GGA-PBEsol predicts that a zirconium substitutional on silicon in 3C-SiC [F-43m] (charge-neutral) (remark: from a small supercell, whose images affect the defect strongly) has a Zr–C interatomic distance (4 closest C neighbours) of 2.10 Å and a Zr–C stretching force constant for the 4 nearest C neighbors of 13.9 eV/Å².